cubic MgAuIn (space group #216), wavelength: 633, thickness: 10; PBE; CIE 1976 a,b chroma 24; total solar absorptance of a smooth, flat surface 24 %; light transmittance τv of a layer of thickness 10 nm under daylight illumination 50 %; energy width of the hyperbolic regime 0.00 eV; 633 nm reflectivity contrast between light polarizations 0 points
CaPd2Ge2 (space group P4/nmm); r2SCAN, from the optical spectrum; intraband plasma frequency 5.33 eV
orthorhombic antimonyl iodide (SbOI) (space group #62); a learned potential, which relaxed it where DFT didn't; volume of the structure optimised with an ML potential alone 28.85 Å³ per atom; ΔEf (MLIP-only relaxation) -0.928 eV/atom; MLIP E_hull (MLIP-relaxed structure) 60 meV/atom
orthorhombic Li₂Ca₂(CO₃)₃ (space group #38); r2SCAN (remark: with a line 96% as strong at 1501 cm⁻¹); frequency of the most intense IR-active mode 1437 cm^-1
rhombohedral zirconium dihydride (ZrH₂) (space group #166); r2SCAN; density 5.60 g/cm³; formation energy with respect to competing phases 7 meV/atom; cohesive energy Ec 4.08 eV/atom; D(EF) 0.27 per eV per atom; vs measured: ZrH2 (I4/mmm): cohesive energy = 4.19 eV per atom; ZrH2 (phase not stated): density = 5.6 g/cm³ (tetragonal)
trigonal NiZrS₂ (space group #156); r2SCAN; E_f -1.38 eV/atom
orthorhombic PdPtSeBr₂ (space group #44); HSE06; calculated minimum direct band gap 1.89 eV
orthorhombic titania (TiO₂) (space group #59); HSE06; calculated bandgap energy 4.66 eV; vs measured: TiO2 (phase not stated): band gap = 3.2 eV